Computed values

| Compound | Symmetry | Theory | Bulk elastic modulus [GPa] | lab value |
|---|---|---|---|---|
| rocksalt YSb | #225 | AM05 | 68 | bulk modulus 66 GPa (NaCl type) |
| InGaN<sub>2</sub> | #8 | PET-OMAD-S (machine-learned potential) | 151 | - |
| Ga<sub>2</sub>AlSb<sub>3</sub> | #119 | r²SCAN+D3(BJ) | 57 | - |
| Ge<sub>3</sub>N<sub>4</sub> | #220 | DFT (r2SCAN) | 206 | Ge3N4 (γ, spinel, Fd-3m): bulk modulus 295 GPa (equation of state) |